| crystal | space group | theory | result |
|---|---|---|---|
| β-MgMoO4 | - | DD-r2SCANH with spin-orbit coupling | offset of the lowest direct gap above the band gap computed with DD-r²SCANH 0.05 eV |
| Cu2CdSnTe2S2 | C2 | DFT-HSE06 | theoretical E_g 0.91 eV |
| K4MgF6 | R-3c | r2SCAN+rVV10 | magnetic moment 0.00 Bohr magnetons per atom |
| Ba(N3)Cl | P21/m | DFT-HSE06 | formation energy -0.92 eV/atom |
| Ag8Al8TeS15 | C2 | G0W0 with spin-orbit coupling | theoretical E_g 3.04 eV |
| cubic double perovskite Ba2MgWO6 | - | DFT-PBEsol | theoretical E_g 2.92 eV |
| SrCd(110) slab | Pm-3m | DFT-r2SCAN | ΔE_ads of undissociated NH3 at the r²SCAN level -0.69 eV |
| Ge4SiS6 | Cc | r2SCAN+rVV10 | atomic volume 23.6 Å3/atom |
| Mg2Ga2Se5 | P-3m1 | DFT-r2SCAN | magnetic moment 0.00 Bohr magnetons per atom |
| CsCl-type ScAg(211) slab | - | DFT-r2SCAN | surface energy 1.36 J/m^2 |
| BaSeF | C2/m | r2SCAN+rVV10 | atomic volume 24.1 Å3/atom |
| BaCuSn2 | Cmcm | DFT-r2SCAN | formation energy -0.50 eV/atom |